Formula	Case	Theory	Remark	Result
the gas-phase dissociation ZnCl2(OMe2) → ZnCl(OMe2) + Cl	-	CCSD(T)//ωB97X-D3(BJ)	not checked against measurements	bond dissociation energy at 0 K 4.72 eV
a-Zr2Al2O7	reaction Zr-O + NH3 → Zr-NH2 + H-O of one molecule with one Zr-O bond, one 2.03 Å Zr–O bond picked for a low transition state and a low product, attacked Zr bonded to 7 O, leaving O bonded to 1 Al and 2 Zr at 104° and 129° to the bond	r2SCAN+rVV10	a learned potential made the glass; other bonds change too	zero-point correction to the energy of the molecule beside the bond before it reacts (relative to the free gas and the empty glass) 0.18 eV
non-crystalline In-Ga oxide of metal composition In:Ga = 2:1	O atom (bonded to 3 In and 1 Ga; 3.71 Å from the defect) at interstitial H (charge -1; as a hydroxyl; nearest metals In at 2.8 Å, In at 2.8 Å, In at 3.0 Å, In at 3.0 Å and In at 3.2 Å)	r2SCAN meta-GGA	not checked against measurements; a learned potential made the glass; metals trap two of the electrons, and in HSE06 such forms are almost never as stable as charge +1; includes a lasting rearrangement of the glass; without the cell's charged background, about 0.2 eV higher per unit of positive charge; with the core hole its sign may differ	initial-state O 1s binding-energy shift (relative to its element's mean in the defect-free film) -0.09 eV; initial-state O 1s binding-energy shift (relative to the same atom without the defect) -0.09 eV
an N dangling bond (backed by three Ga) with added H near the interface of HfO2 on GaN(0001)	1.2 Å into the GaN from interface 2, the N face, (000-1), of GaN against HfO2	HSE06 hybrid DFT	one site in one model; a lower structure may be missing; not checked against measurements	binding energy (positive if bound) relative to interstitial H 5.1 Å into the GaN (Fermi level at the VBM of GaN) 1.14 eV; binding energy (positive if bound) relative to interstitial H 5.1 Å into the GaN (Fermi level at mid-gap of GaN) 1.86 eV; binding energy (positive if bound) relative to interstitial H 5.1 Å into the GaN (Fermi level at the CBM of GaN) 1.52 eV